DFT (PBEsol) predicts that PdNi3Sn4 (space group Pm, no. 6) ((100) plane strained biaxially by +2%) (remark: doubtful) has an E_strain of 3.247 meV atom⁻¹.
DFT (PBEsol) predicts that W2MoSi6 (space group C222, no. 21) ((100) plane strained biaxially by +2.4%, remaining dimensions unchanged) has an E_strain of 26.11 meV atom⁻¹ and an average in-plane stress (σxx + σyy)/2 (tensile > 0) of 12.35 GPa.
PET-MAD-S 1.6 (machine-learned potential) gives TaWMoP3 (space group Amm2) (+2.4% uniaxial strain along [100], other dimensions held) an E_strain of 11.59 meV atom⁻¹ and a uniaxial stress (tension positive) of 10.39 GPa.
PET-OMat-S (machine-learned potential) predicts that Mg3Se2Te (space group P3m1, no. 156) ((0001) plane strained biaxially by -0.75%) has an E_strain of 0.746 meV atom⁻¹ and an average in-plane stress (σxx + σyy)/2 (tensile > 0) of -0.542 GPa.
PET-OMAD-S (machine-learned potential) predicts that Nb2C (space group P-3m1) (-1.5% uniaxial strain along [11-20]) has an E_strain of 2.715 meV atom⁻¹ and a uniaxial stress (tension positive) of -3.841 GPa.
PET-OMat-S (machine-learned potential) gives ordered InAs0.5Sb0.5 (space group C222, no. 21) (uniaxial [100] strain of -1.5%) an E_strain of 2.719 meV atom⁻¹ and a uniaxial stress (tension positive) of -2.245 GPa.
DFT (PBEsol) gives Sr2PbO4 (space group Pbam) (+1.5% uniaxial strain along [100]) an E_strain of 1.443 meV atom⁻¹ and a uniaxial stress (tension positive) of 2.137 GPa.
DFT (PBEsol) gives HfZrTiN3 (space group P3m1, no. 156) ((0001) plane strained biaxially by -1.5%) an E_strain of 7.318 meV atom⁻¹ and an average in-plane stress (σxx + σyy)/2 (tensile > 0) of -7.336 GPa.
CHGNet 0.3.0 (machine-learned potential) gives a two-dimensional (2D) nanosheet of ordered MoSe0.5S1.5 (biaxial in-plane strain ε = +0.8%) an E_strain of 1.894 meV atom⁻¹ and a mean normal membrane stress (tension positive) of 1.185 N/m.
GFN1-xTB (tight binding) predicts that CuAu-ordered Ga0.5Al0.5As (space group P-4m2, no. 115) (uniaxial [001] strain of -1%) has an E_strain of 0.367 meV atom⁻¹ and a uniaxial stress (tension positive) of -0.512 GPa.
PET-OMat-S (machine-learned potential) gives In2GaAl3N6 (space group Cm) (+4.5% shear strain between [100] and [010]) an E_strain of 6.526 meV atom⁻¹ and a tangential stress of 3.729 GPa.
PBEsol+D3 gives a two-dimensional (2D) nanosheet of arsenic trisulfide (As2S3) (uniaxial ΔL/L0 = +2% along the in-plane direction orthogonal to a shortest lattice vector) an E_strain of 1.986 meV atom⁻¹ and a 2D uniaxial stress σ (positive in tension) of 0.722 N/m.
PET-OMAD-S (machine-learned potential) predicts that ordered In0.5Ga0.5P0.75As0.25 (space group Pmm2, no. 25) (+2% uniaxial deformation along [100], cell otherwise fixed) has an E_strain of 3.389 meV atom⁻¹ and a uniaxial stress (tension positive) of 2.290 GPa.
MACE-MPA-0 (machine-learned potential) gives TiNbAl6 (space group C2/m, no. 12) ((100) plane strained biaxially by +2%, remaining dimensions unchanged) an E_strain of 12.97 meV atom⁻¹ and an average in-plane stress (σxx + σyy)/2 (tensile > 0) of 6.321 GPa.
MACE-MPA-0 (machine-learned potential) predicts that ordered Mg0.5Zn0.5O (space group R-3m, no. 166) (uniaxial [0001] strain of +4.5%) has an E_strain of 15.74 meV atom⁻¹ and a uniaxial stress (tension positive) of 11.33 GPa.
SevenNet-0 (machine-learned potential) predicts that Cd3Zn3Se2Te4 (space group P3m1, no. 156) (uniaxial [1-100] strain of +3%) has an E_strain of 3.119 meV atom⁻¹ and a uniaxial stress (tension positive) of 1.101 GPa.
DFT (LDA) gives α-Ta2C (space group P-3m1) (-1% biaxial strain in the (0001) plane) an E_strain of 5.179 meV atom⁻¹ and an average in-plane stress (σxx + σyy)/2 (tensile > 0) of -6.339 GPa.
MACE-MPA-0 (machine-learned potential) predicts that Ge3C (space group P6_3mc, no. 186) ((0001) plane strained biaxially by +0.75%) has an E_strain of 1.089 meV atom⁻¹ and an average in-plane stress (σxx + σyy)/2 (tensile > 0) of 1.360 GPa.
DFT (PBE) gives LaYNb2O8 (space group C2, no. 5) (+2.25% shear, axes [001] and [010]) an E_strain of 0.631 meV atom⁻¹ and a tangential stress of 0.668 GPa.
Stillinger-Weber (force field) gives ordered Cd0.5Hg0.5S (space group P3m1, no. 156) ((0001) plane strained biaxially by -0.75%) an E_strain of 1.122 meV atom⁻¹ and an average in-plane stress (σxx + σyy)/2 (tensile > 0) of -0.967 GPa.
DFT (PBEsol) predicts that ordered Cd0.5Zn0.5SnO3 (space group R3, no. 146) (+3.38% shear, axes [1-100] and [0001]) has an E_strain of 1.191 meV atom⁻¹ and a tangential stress of 0.924 GPa.
PET-OMAD-S (machine-learned potential) gives YAl3O6 (space group C2/m, no. 12) ((001) plane strained biaxially by -2.4%) an E_strain of 14.29 meV atom⁻¹ and an average in-plane stress (σxx + σyy)/2 (tensile > 0) of -8.572 GPa.
PET-OMat-S (machine-learned potential) gives K2ZrWO6 (space group P4/mmm, no. 123) (+4.5% shear, axes [110] and [001]) an E_strain of 6.452 meV atom⁻¹ and a tangential stress of 3.343 GPa.
Stillinger-Weber (force field) gives ordered Cd0.5Zn0.5S (space group P3m1, no. 156) (uniaxial [1-100] strain of +1.5%) an E_strain of 1.711 meV atom⁻¹ and a uniaxial stress (tension positive) of 1.659 GPa.
MACE-MPA-0 (machine-learned potential) gives Ti3V2Ge3 (space group P63/mcm) (-0.8% uniaxial strain along [0001]) an E_strain of 0.972 meV atom⁻¹ and a uniaxial stress (tension positive) of -2.556 GPa.
CHGNet 0.3.0 (machine-learned potential) predicts that FeSi-type chromium monosilicide (uniaxial [111] strain of +1.5%) has an E_strain of 0.613 meV atom⁻¹ and a uniaxial stress (tension positive) of 1.085 GPa.
PET-MAD-S 1.6 (machine-learned potential) gives TaNbO5 (space group P2/m, no. 10) ((001) plane strained biaxially by -0.75%) an E_strain of 1.123 meV atom⁻¹ and an average in-plane stress (σxx + σyy)/2 (tensile > 0) of -1.506 GPa.
PET-OMat-S (machine-learned potential) predicts that Fe2PtNi5 (space group Pmmm, no. 47) ((001) plane strained biaxially by -3%, remaining dimensions unchanged) has an E_strain of 20.61 meV atom⁻¹ and an average in-plane stress (σxx + σyy)/2 (tensile > 0) of -10.55 GPa.
DFT (PBEsol) predicts that TaWMoN3 (space group R3) (+4.5% biaxial strain in the (0001) plane, other dimensions held) has an E_strain of 97.32 meV atom⁻¹ and an average in-plane stress (σxx + σyy)/2 (tensile > 0) of 30.71 GPa.
PBEsol+D3(BJ) gives Al4Se3S (space group P3m1) (+1.6% biaxial strain in the (0001) plane, other dimensions held) an E_strain of 4.636 meV atom⁻¹ and an average in-plane stress (σxx + σyy)/2 (tensile > 0) of 1.928 GPa.
MS2 gives AgCu (space group P4/mmm) (+3% uniaxial strain along [001], other dimensions held) (remark: doubtful: the k-mesh, or the interpolation on it, may be too coarse) an E_strain of 4.208 meV atom⁻¹ and a uniaxial stress (tension positive) of 4.586 GPa.
PET-OMat-S (machine-learned potential) gives ordered ZnS0.75Se0.25 (space group P3m1, no. 156) ((0001) plane strained biaxially by +2%, remaining dimensions unchanged) an E_strain of 7.885 meV atom⁻¹ and an average in-plane stress (σxx + σyy)/2 (tensile > 0) of 2.872 GPa.